DFT results

Task: estimate the r²SCAN on r²SCAN+rVV10 geometries result for a Cl atom (in C3H7Cl2Si; bonded to Si; one of 2 alike) of the adsorbed product of the step O-H* + Si(nPr)Cl3 → O-Si(nPr)Cl2* + HCl on amorphous SiO2 with 4.1 OH per nm² (coverage 0.69 per nm²) (remark: one small patch, and a learned potential made the glass; the surface is metastable, as it has a lower form; the product may have lower forms).
Answer: Bader charge of Cl (ground state) -0.75 e, Bader charge of Cl (with the core hole, counting its charge) 0.04 e, adsorbate's gain of Bader electrons with the core hole (which overstates the charge transfer) 0.08 and range of the initial-state Cl 2p3/2 shifts over the like atoms (highest less lowest) 0.25 eV

Task: estimate the rev-vdW-DF2 result for the band of the Hf-Cl stretch of Cl bonded to Hf (one mode per cell) at the reacting site after the step HfCl4 → HfCl3* + Cl* on bare monoclinic HfO2(-111) (1.3 nm² cell) (remark: such values missed their lab check in r2SCAN+rVV10; the product may have lower forms).
Answer: harmonic wavenumber 389 cm-1

Q: What does r2SCAN meta-GGA give for Sc-substituted AlN in the layered hexagonal phase, kept flat, with Sc at 50% cation-site occupancy (pinned to the wurtzite polymorph's (0001) surface mesh, biaxial in-plane strain of -3%, cation disorder from a single Al₂₄Sc₂₄N₄₈ SQS) (remark: not checked against measurements)?
A: The energy relative to the wurtzite film is 284.5 meV per formula unit.

Task: estimate the LAK on r²SCAN geometries result for an O atom (bonded to 2 Ga and 1 Zn; 3.20 Å from the defect) at an O vacancy holding one H (charge -1; as H on metal; the missing O was bonded to 4 In; nearest metals In at 1.9 Å, In at 2.0 Å, In at 2.5 Å, In at 2.7 Å and Ga at 3.6 Å) in InGaZnO₄ (amorphous, low density, 5.53 g/cm³) (remark: such values missed their lab check; a learned potential made the glass; metals trap two of the electrons, and in HSE06 such forms are almost never as stable as charge +1; includes a lasting rearrangement of the glass).
Answer: quadrupole coupling C_Q of ¹⁷O 4.43 MHz

Task: estimate the transition-state theory with Eckart tunneling on PW6B95-D3(BJ)//ωB97X-D3(BJ) result for the gas-phase reaction Al(CH3CH(CH3)O)(CH3)2 + SiH3OSiOSiH3 → Al(Si(CH3)(OSiH3)2)(CH3CH(CH3)O)(CH3) (second reactant: a molecular model of a twofold Si, which is a silylene; surface modeled: silica) (remark: not checked against measurements; overstated, as the saddle lies below the reactants).
Answer: log10 of the rate constant in cm³ molecule⁻¹ s⁻¹ (100 °C, high-pressure limit) -12.4, log10 of the rate constant in cm³ molecule⁻¹ s⁻¹ (200 °C, high-pressure limit) -13.3, log10 of the rate constant in cm³ molecule⁻¹ s⁻¹ (300 °C, high-pressure limit) -13.9 and log10 of the rate constant in cm³ molecule⁻¹ s⁻¹ (400 °C, high-pressure limit) -14.3

Task: estimate the r²SCAN on r²SCAN+rVV10 geometries result for an S atom (bonded to 3 Ru of the surface) of adsorbed atomic S on Ru(0001) fully covered with fcc-site H (surface concentration Γ = 0.99 nm⁻²).
Answer: Bader charge of S (ground state) -0.33 e, Bader charge of S (with the core hole, counting its charge) -0.36 e and adsorbate's gain of Bader electrons with the core hole (which overstates the charge transfer) 1.03

Q: What does transition-state theory on rev-vdW-DF2//r²SCAN+rVV10 give for the reaction [C2H3O2]* + Hf(NO3)4 → NO3* + [C2H3O2]Hf(NO3)3 at a full inhibitor layer of acetic acid (bound by AcOH + NH2* → C2H3O2* + NH3; 4.3 per nm²) on non-crystalline Si₃N₄ with 4.3 surface NH₂ and 4.3 surface NH per square nanometer (supercell area 1.16 nm², p_gas = 10 Pa) (remark: not checked against measurements; from a constrained structure, not a true saddle; its edge-sharing tetrahedra may be unusually reactive; one patch of a glass that a learned potential made; the slab has a lower form; with estimated vibrations)?
A: The log10 of the rate constant of the reaction from the adsorbed state in s⁻¹ (250 °C) is -13.3.

Q: What does PBEsol ΔSCF on r²SCAN+rVV10 geometries give for a surface Mo atom (bonded to 10 Mo, and to 2 C of the adsorbate; level with the adsorbate-free surface's top heavy atom; one of 3 alike) beside intact adsorbed benzaldehyde on bare Mo(110) (coverage 0.89 per nm²) (remark: its lab check passed, but had no case like this)?
A: The core-level Mo 3d5/2 binding energy (from the Fermi level, calibrated to one measured line) is 227.81 eV and the core-level Mo 3d5/2 binding-energy shift (relative to the substrate's own line) is -0.09 eV.